Simulation summary

crystal, method, remark, thermodynamic threshold (T = 0 K) [eV]
gas-phase ion-pair formation e⁻ + SiH3(NsBu2) → SiH3⁻ + NsBu2⁺ (rearranged) + e⁻, B2GP-PLYP-D3(BJ)//ωB97X-D3(BJ), not checked against measurements, 6.94
the gas-phase ion-pair formation e⁻ + SeCl(NCO) → SeCl⁺ + NCO⁻ + e⁻, PBE0-D3(BJ)//ωB97X-D3(BJ), not checked against measurements, 8.37